Crystal & Symmetry & Method & Net magnetic moment [μB/atom] \\
\hline
Co$_{2}$NiPt$_{3}$Cu$_{6}$ & #12 & DFT-HSE06 & 0.42 \\
EuPd$_{2}$Pt$_{2}$Ag & #44 & DFT-r2SCAN & 1.13 \\